Simulation summary

transition-state theory on r2SCAN+rVV10 gives the reaction Mo(CO)6 → Mo(CO)5* + CO on amorphous Si3N4 with F and NH surface densities of 4.3 and 4.3 nm⁻², respectively (1.16 nm² slab cell, gas phase at 10 Pa) (remark: this method missed its lab check on sticking probabilities; its edge-sharing tetrahedra may be unusually reactive; one patch of a glass that a learned potential made; the slab has a lower form) a kB T² d ln k/dT for the reaction from the adsorbed state at 250 °C of 1.34 eV, a log10(A / s⁻¹) for the reaction from the adsorbed state at 250 °C of 13.1, a log10 k_fwd (k_fwd in s⁻¹, adsorbed reactant) at 250 °C of 0.3, a common logarithm of the rate coefficient for the reverse process (per second) at 250 °C of 6.0 and a decadic logarithm of the reaction probability per incident molecule at 250 °C of -11.9.

transition-state theory on HSE06-D3(BJ)//r2SCAN+rVV10 gives the reaction O-H* + SiMe2Cl2 → O-SiMe2Cl* + HCl (SiMe2Cl2 = dichlorodimethylsilane) on a-Al2O3 (7.2 OH/nm²) (1.11 nm² slab cell, gas phase at 10 Pa) (remark: r2SCAN+rVV10 missed its lab check on sticking probabilities; one patch of a glass that a learned potential made; the slab has a lower form) a kB T² d ln k/dT for the reaction from the adsorbed state at 250 °C of 0.04 eV, a log10 k_fwd (k_fwd in s⁻¹, adsorbed reactant) at 250 °C of 12.6 and a decadic logarithm of the reaction probability per incident molecule at 250 °C of 0.0.

transition-state theory on optB88-vdW//r2SCAN+rVV10 gives the reaction Ru(EtCp)2 → C14H17Ru* + H* (by C-H scission; Ru(EtCp)2 = bis(ethylcyclopentadienyl)ruthenium) at a full inhibitor layer of hexanethiol (bound by HexSH → C6H13S* + ½ H2; 5.7 per nm²), less one molecule per cell, on clean Ru(0001) (1.57 nm² slab cell, gas phase at 10 Pa) (remark: not checked against measurements; with estimated vibrations) a kB T² d ln k/dT for the reaction from the adsorbed state at 250 °C of 1.49 eV, a log10 k_fwd (k_fwd in s⁻¹, adsorbed reactant) at 250 °C of -1.5, a common logarithm of the rate coefficient for the reverse process (per second) at 250 °C of 5.7 and a decadic logarithm of the reaction probability per incident molecule at 250 °C of -13.6.

transition-state theory on r2SCAN+rVV10 gives the reaction O-H* + Hf(NEtMe)4 → O-Hf(NEtMe)3* + HNEtMe (Hf(NEtMe)4 = tetrakis(ethylmethylamido)hafnium) at a full inhibitor layer of butanethiol (bound by BuSH + OH* → C4H9S* + H2O; 3.3 per nm²), less one molecule per cell, on amorphous HfO2 with 6.7 OH per nm² (1.19 nm² cell, gas at 10 Pa) (remark: not checked against measurements; one patch of a glass that a learned potential made; with estimated vibrations) a kB T² d ln k/dT for the reaction from the adsorbed state at 250 °C of 0.08 eV, a log10(A / s⁻¹) for the reaction from the adsorbed state at 250 °C of 11.0, a log10 k_fwd (k_fwd in s⁻¹, adsorbed reactant) at 250 °C of 10.2, a common logarithm of the rate coefficient for the reverse process (per second) at 250 °C of 6.5, a kB T² d ln k_des/dT for the gaseous product at 250 °C of 0.23 eV and a log10(A_des / s⁻¹) for the gaseous product at 250 °C of 14.9.

transition-state theory on HSE06-D3(BJ)//r2SCAN+rVV10 predicts that the reaction [C4H9O3P]H* + HfCp2Me2 → [C4H9O3P]Hf(C5H5)2Me* + CH4 (HfCp2Me2 = bis(cyclopentadienyl)dimethylhafnium) at a full inhibitor layer of butylphosphonic acid (bound by BuPO3H2 + OH* → PC4H10O3* + H2O; 3.4 per nm²), less one molecule per cell, on a-SiO2 (4.1 OH/nm²) (1.45 nm² slab cell, gas phase at 10 Pa) (remark: not checked against measurements; one patch of a glass that a learned potential made; the slab has a lower form; with estimated vibrations) has a kB T² d ln k/dT for the reaction from the adsorbed state at 250 °C of 0.73 eV, a log10 k_fwd (k_fwd in s⁻¹, adsorbed reactant) at 250 °C of 4.7, a common logarithm of the rate coefficient for the reverse process (per second) at 250 °C of -16.2, a kB T² d ln k_des/dT for the gaseous product at 250 °C of 0.18 eV, a log10 of the desorption rate constant of the gaseous product in s⁻¹ at 250 °C of 10.8 and a decadic logarithm of the reaction probability per incident molecule at 250 °C of -5.5.

transition-state theory on r2SCAN+rVV10 predicts that the reaction Ru(dmbd)(CO)3 → Ru(dmbd)(CO)2* + CO (Ru(dmbd)(CO)3 = tricarbonyl(2,3-dimethylbutadiene)ruthenium) on Si(100)-(2×1):H with one H per dimer atom (1.18 nm² slab cell, gas phase at 10 Pa) (remark: this method missed its lab check on sticking probabilities; with estimated vibrations) has a kB T² d ln k/dT for the reaction from the adsorbed state at 250 °C of 1.68 eV, a log10(A / s⁻¹) for the reaction from the adsorbed state at 250 °C of 13.9, a log10 k_fwd (k_fwd in s⁻¹, adsorbed reactant) at 250 °C of -2.2, a common logarithm of the rate coefficient for the reverse process (per second) at 250 °C of 4.4 and a decadic logarithm of the reaction probability per incident molecule at 250 °C of -15.8.

transition-state theory on r2SCAN+rVV10 predicts that the reaction [C6H5S]* + Ru(tmm)(CO)3 → [C6H5S]Ru(tmm)(CO)2* + CO (Ru(tmm)(CO)3 = tricarbonyl(trimethylenemethane)ruthenium) at a full inhibitor layer of benzenethiol (bound by PhSH → C6H5S* + ½ H2; 2.8 per nm²) on TiN(100) (clean surface) (1.78 nm² slab cell, gas phase at 10 Pa) (remark: not checked against measurements; a higher saddle may lie on the way; a spectator ligand has slipped on or left its metal; an unconfirmed saddle; its electronic state is in doubt; with estimated vibrations) has a kB T² d ln k/dT for the reaction from the adsorbed state at 250 °C of 1.43 eV, a log10(A / s⁻¹) for the reaction from the adsorbed state at 250 °C of 11.3 and a log10 k_fwd (k_fwd in s⁻¹, adsorbed reactant) at 250 °C of -2.5.

transition-state theory on optB88-vdW//r2SCAN+rVV10 gives the reaction MoO2Cl2 → MoO2Cl* + Cl* at a full inhibitor layer of 1,3-dimethylimidazol-2-ylidene (bound by IMe → C5H7N2* + ½ H2; 2.6 per nm²), less one molecule per cell, on clean Mo(110) (1.54 nm² slab cell, gas phase at 10 Pa) (remark: not checked against measurements; a structure isn't fully relaxed; from a constrained structure, not a true saddle; its electronic state is in doubt; with estimated vibrations) a kB T² d ln k/dT for the reaction from the adsorbed state at 400 °C of 0.87 eV, a log10 k_fwd (k_fwd in s⁻¹, adsorbed reactant) at 400 °C of 6.7, a common logarithm of the rate coefficient for the reverse process (per second) at 400 °C of 10.7 and a lg(rf / s⁻¹) per site, reverse reaction excluded, T = 400 °C of 4.2.

transition-state theory on optB88-vdW//r2SCAN+rVV10 predicts that the reaction Hf(NEtMe)4 → C12H31HfN4* + H* (by C-H scission; Hf(NEtMe)4 = tetrakis(ethylmethylamido)hafnium) at a full inhibitor layer of ethanol (bound by EtOH → C2H5O* + ½ H2; 4.7 per nm²), less one molecule per cell, on bare Cu(111) (1.48 nm² cell, gas at 10 Pa) (remark: not checked against measurements; with estimated vibrations) has a kB T² d ln k/dT for the reaction from the adsorbed state at 250 °C of 1.20 eV, a log10 k_fwd (k_fwd in s⁻¹, adsorbed reactant) at 250 °C of 0.9 and a decadic logarithm of the reaction probability per incident molecule at 250 °C of -8.8.

transition-state theory on rev-vdW-DF2//r2SCAN+rVV10 predicts that the reaction HfCl4 → HfCl3* + Cl* at a full inhibitor layer of ethanol (bound by EtOH + OH* → C2H5O* + H2O; 5.6 per nm²), less one molecule per cell, on model native oxide of Cu: Cu2O(100), bridging OH coverage 5.6 per nm² (1.43 nm² slab cell, gas phase at 10 Pa) (remark: not checked against measurements; a higher saddle may lie on the way; with estimated vibrations) has a kB T² d ln k/dT for the reaction from the adsorbed state at 250 °C of 0.27 eV, a log10 k_fwd (k_fwd in s⁻¹, adsorbed reactant) at 250 °C of 10.3 and a lg(rf / s⁻¹) per site, reverse reaction excluded, T = 250 °C of 3.2.

transition-state theory on r2SCAN+rVV10 predicts that the reaction MoOF4 → MoF4* + O* at a full inhibitor layer of aniline (bound by aniline → C6H6N* + ½ H2; 2.0 per nm²) on clean W(110) (1.48 nm² slab cell, gas phase at 10 Pa) (remark: not checked against measurements; with estimated vibrations) has a kB T² d ln k/dT for the reaction from the adsorbed state at 400 °C of 0.04 eV, a log10(A / s⁻¹) for the reaction from the adsorbed state at 400 °C of 13.2, a log10 k_fwd (k_fwd in s⁻¹, adsorbed reactant) at 400 °C of 13.0, a common logarithm of the rate coefficient for the reverse process (per second) at 400 °C of 7.5 and a decadic logarithm of the reaction probability per incident molecule at 400 °C of 0.0.

transition-state theory on HSE06-D3(BJ)//r2SCAN+rVV10 gives the reaction O-H* + MoO2Cl2 → O-MoO2Cl* + HCl on OH-terminated a-MoO3 (4.1 OH/nm²) as a model for molybdenum native oxide (1.46 nm² slab cell, gas phase at 10 Pa) (remark: r2SCAN+rVV10 missed its lab check on sticking probabilities; an upper limit; from a constrained structure, not a true saddle; one patch of a glass that a learned potential made; with estimated vibrations) a kB T² d ln k/dT for the reaction from the adsorbed state at 250 °C of 1.07 eV, a log10 k_fwd (k_fwd in s⁻¹, adsorbed reactant) at 250 °C of 2.8 and a decadic logarithm of the reaction probability per incident molecule at 250 °C of -7.9.

transition-state theory on HSE06-D3(BJ)//r2SCAN+rVV10 gives the reaction O-H* + Ru(dmbd)(CO)3 → O-Ru(CO)3(dmbd·H)* (Ru(dmbd)(CO)3 = tricarbonyl(2,3-dimethylbutadiene)ruthenium) on a-TiO2 (4.1 OH/nm²) (1.46 nm² slab cell, gas phase at 10 Pa) (remark: r2SCAN+rVV10 missed its lab check on sticking probabilities; a lower path may exist; one patch of a glass that a learned potential made) a kB T² d ln k/dT for the reaction from the adsorbed state at 250 °C of 0.74 eV, a log10 k_fwd (k_fwd in s⁻¹, adsorbed reactant) at 250 °C of 5.5, a common logarithm of the rate coefficient for the reverse process (per second) at 250 °C of 10.6 and a lg(rf / s⁻¹) per site, reverse reaction excluded, T = 250 °C of 1.9.